When Cs4Co2Se3SF2 [Cm] is calculated with HSE06 hybrid DFT, the calculated band gap is 1.9 eV.

We ran PET-OMat-S (machine-learned potential) on YFeF6 [Fm-3m] and found that its G_Hill is 36.47 GPa, its E_VRH is 95.66 GPa, its elastic constant C11 is 215.2 GPa, its elastic constant C12 is 19.28 GPa, its elastic constant C44 is 16.05 GPa and its νH is 0.311.

We ran HSEsol on tellurium-site sulfur in ScPd5Te [P4/mmm] (sublattice concentration 1/4) and found that its density of electronic states g(E) within roughly 0.4 eV on either side of the Fermi level is 0.252 states/eV per atom.

We ran r2SCAN meta-GGA on Mn4NiPd5Cu2 [I4/mmm] and found that its total magnetic moment per atom is 1.6 μ_B/atom.